Formula & Symmetry & Functional & Electronic permittivity in PBEsol \\
\hline
Cu₃TaTe₄ & P-43m & PBEsol, on the structure from HSEsol & 9.39 \\
MnCN₂ & R-3m & PBEsol, on the structure from r²SCAN & 7.53 \\